First-principles data

[r2SCAN] amorphous indium gallium zinc oxide with an atomic ratio of In:Ga:Zn = 3:1:1, O atom (bonded to 2 In and 1 Ga; to 3 In and 1 Ga without the defect; 3.23 Å from the defect) at interstitial H (charge -1; as a hydroxyl; nearest metals In at 2.4 Å, In at 2.7 Å, In at 2.7 Å, In at 3.0 Å and Ga at 3.2 Å) (remark: not checked against measurements; a learned potential made the glass; the structure isn't a minimum in HSE06; it may ionize in a larger cell; metals trap two of the electrons, and in HSE06 such forms are almost never as stable as charge +1; without the cell's charged background, about 0.2 eV higher per unit of positive charge; with the core hole its sign may differ): initial-state O 1s binding-energy shift (relative to its element's mean in the defect-free film) = -0.11 eV, initial-state O 1s binding-energy shift (relative to the same atom without the defect) = -0.32 eV
[r²SCAN+rVV10] wurtzite AlN with In on 12.5% of the cation sites and La on 12.5% of the cation sites, stress-free, one quasi-random Al36In6La6N48 cell, uniform polarization reversal through the layered hexagonal structure (remark: this method missed its lab check; real films switch at far lower fields): intrinsic coercive field from the path's steepest slope (forward) = 31.7 MV/cm, intrinsic coercive field from the path's steepest slope (backward) = 30.7 MV/cm
[ωB97M-V//r²SCAN+rVV10] fluorinated rutile SnO₂(110) slab with 9.3 surface F per nm², reaction Sn(C2H5)2* + 2 F* → Sn vacancy + SnF2(C2H5)2(g) at a top Sn atom (originally bonded to 5 O and 1 F), periodic surface cell, 1.29 nm² in area (remark: not checked against measurements; a state may be metastable; sensitive to the slab's thickness): desorption energy of the etch product = 3.18 eV
[harmonic transition-state theory on r²SCAN+rVV10//rev-vdW-DF2] reaction Co(cyclo[CCHCHCHCH])(Cp)* → Co(Cp)* + cyclo[CCHCHCHCH]* on Al/Co-terminated CoAl(110) (remark: the same calculation in rev-vdW-DF2 missed its lab check on barriers; the energy of spin polarization is rev-vdW-DF2's; an adsorbate's ring lies on the surface, and has nearly left its metal; the program warned about an electronic state; the slab's lower magnetic state isn't used): log10 of the forward rate constant in s⁻¹ (200 °C) = 3.4, log10 of the forward rate constant in s⁻¹ (300 °C) = 5.2, log10 of the forward rate constant in s⁻¹ (400 °C) = 6.4